Computed values

Within r²SCAN, Zr2CoCu (space group Fm-3m, #225) is found to have a density of 7.46 g/cm³, an energy above competing phases of 43 meV/atom, a cohesive energy of 5.20 eV/atom and a states at Fermi level of 0.64 per eV per atom.